DFT results

- free-standing ZrO2 slab (parent phase: polar orthorhombic Pca21, orientation: (001), cation layers: 2), polar axis: c, cell area: 27 Å², H2O uptake: 2 per face per cell, face labels: as-cut polarization: LDA on r2SCAN+rVV10 geometries (remark: not checked against measurements; the film left that phase as it relaxed, and what it became depends on the search) excess energy per surface area (mean of both faces, relative to the crystal and free H2O at 0 K) -0.572 J/m², energy relative to the bulk monoclinic (P21/c) phase and free H2O at 0 K -436.1 meV per cation
- Al substituting for one Ru atom 0.8 Å beneath the stepped Ru(10-15) surface: BEEF-vdW on rescaled rev-vdW-DF2 geometries (remark: the same calculation in rev-vdW-DF2 missed its lab check on pure metals) substitution energy (Al taken from solid Al, Ru returned to solid Ru) -1.56 eV, segregation energy (from the like site 3.9 Å deep, negative if this site is favored) -0.76 eV
- thorium at the coincidence-lattice interface of iridium (111) with the nitrogen-terminated (0001) face of WC-type TaN, interfacial solute density of one atom per 1.02 nm², 16:13 surface cells in coincidence at 13.9°, TaN side strained by 2.7% and 2.7%: RPBE (remark: not checked against measurements; an idealized interface, with no sites tried inside the TaN) segregation energy from a substitutional site in bulk Ir (negative if bound) (most stable site) -4.61 eV
- CaNiIn2 [Cmcm, No. 63], r2SCAN-relaxed structure, a < c < b: PBEsol ballistic conductance per area (across the (001) plane) 0.604 ×10¹⁵ S/m², ballistic conductance per area (across the (100) plane) 0.525 ×10¹⁵ S/m², ballistic conductance per area (across the (010) plane) 0.389 ×10¹⁵ S/m², ballistic conductance per area (across the (110) plane) 0.516 ×10¹⁵ S/m², ballistic conductance per area (across the (101) plane) 0.546 ×10¹⁵ S/m², ballistic conductance per area (across the (011) plane) 0.566 ×10¹⁵ S/m²